Computed values

SevenNet-0+D3(BJ) (machine-learned potential) run on ordered Hg0.25Zn0.75Se0.5Te0.5 (space group P3m1), [11-20] axis strained uniaxially by -1.5% (remark: without LO-TO splitting) finished: ω_max(Γ) = 205 cm^-1
MACE-MPA-0 (machine-learned potential) run on half-Heusler AsHfIr (space group F-43m) (remark: without LO-TO splitting) finished: ω_max(Γ) = 165 cm^-1
N12 run on InLuS2 (space group R3m) (remark: without LO-TO splitting) finished: ω_max(Γ) = 278 cm^-1
HSE06 hybrid DFT run on Pd3In2 (space group I4/mmm), on the lattice of Pd3Al2 (remark: without LO-TO splitting) finished: ω_max(Γ) = 237 cm^-1
PET-OMat-S (machine-learned potential) run on CoFePbTa (space group F-43m) (remark: without LO-TO splitting) finished: ω_max(Γ) = 191 cm^-1
r²SCAN+D3(BJ) run on GeIKO6 (space group P312), [1-100] axis strained uniaxially by +2.4% (remark: without LO-TO splitting) finished: ω_max(Γ) = 722 cm^-1
PET-OMat-S (machine-learned potential) run on MoRhTaTi (space group P4mm) (remark: without LO-TO splitting) finished: ω_max(Γ) = 285 cm^-1
MACE-MPA-0 (machine-learned potential) run on ordered In0.8Al0.2Sb (space group R3m) (remark: without LO-TO splitting) finished: ω_max(Γ) = 283 cm^-1